Simulation summary

According to vdW-DF-cx, SrCa2MoN4 [Pmn2_1] has a formation energy of -1.1 eV per atom.